Simulation summary

Task: estimate the HSE12 result for the (110) surface plane of HfMo4Ta5 (P4/mmm) (film thickness 4.5 Å) (remark: doubtful: it includes the strain energy of another functional's geometry).
Answer: γ_surf 2.76 J m-2

Task: estimate the DFT (r2SCAN) result for the (001) surface of SnGeO4 (C2/m) (14.8 Å film).
Answer: γ_surf 0.64 J m-2

Task: estimate the DFT (r2SCAN) result for the (100) surface plane of GaIr2Ti (I4/mmm) (film thickness 4.1 Å).
Answer: γ_surf 2.44 J m-2

Task: estimate the HSE03 result for the (100) surface of ScTiN (Pnma) (8.0 Å film) (remark: doubtful: it includes the strain energy of another functional's geometry).
Answer: γ_surf 1.79 J m-2

Q: What does hybrid DFT (HSE06) give for the (010) surface plane of Cu2GeS2Se (Imm2) (film thickness 5.6 Å) (remark: doubtful: it includes the strain energy of another functional's geometry)?
A: The γ_surf is 0.31 J m-2.

Q: What does rMS-RPBEl give for the (010) surface plane of AsLiRb2 (Cmcm) (film thickness 16.4 Å) (remark: doubtful: it includes the strain energy of another functional's geometry)?
A: The γ_surf is 0.42 J m-2.

Q: What does DFT (r2SCAN) give for the (11-20) surface plane of AlW2 (P-3m1) (film thickness 6.6 Å)?
A: The γ_surf is 2.66 J m-2.

Task: estimate the rMS-RPBEl result for the (001) surface of PtSbTe (P213) (13.1 Å film) (remark: doubtful: it includes the strain energy of another functional's geometry).
Answer: γ_surf 0.38 J m-2

Task: estimate the DFT (r2SCAN) result for the (100) surface plane of Ag4Pt5 (I4/mmm) (film thickness 8.5 Å).
Answer: γ_surf 1.78 J m-2

Task: estimate the HISS result for the (11-20) surface plane of BaF6V (R-3m) (film thickness 11.1 Å) (remark: doubtful: it includes the strain energy of another functional's geometry).
Answer: γ_surf 0.17 J m-2

Task: estimate the PET-OMAD-S (machine-learned potential) result for the (11-20) surface plane of Al2O6W (P-31m) (film thickness 4.8 Å).
Answer: γ_surf 1.29 J m-2

Q: What does EAM (force field) give for the (110) surface plane of CoCu8 (I4/mmm) (film thickness 10.6 Å)?
A: The γ_surf is 1.53 J m-2.

Task: estimate the EAM (force field) result for the (100) surface plane of Au4Pd2Ti (C2/m) (film thickness 9.0 Å).
Answer: γ_surf 1.31 J m-2

Q: What does optPBE-vdW give for the (10-10) surface of Ni6Cu3Sn2Sb (P-3m1) (10.8 Å film) (remark: doubtful: it includes the strain energy of another functional's geometry)?
A: The γ_surf is 1.34 J m-2.

Q: What does DFT (PBEsol) give for the (11-20) surface of Ru2CoNi2Al3 (R3m) (8.2 Å film)?
A: The γ_surf is 2.27 J m-2.

Q: What does DFT (r2SCAN) give for the (100) surface plane of Al2InNP2 (I-4m2) (film thickness 9.4 Å)?
A: The γ_surf is 0.74 J m-2.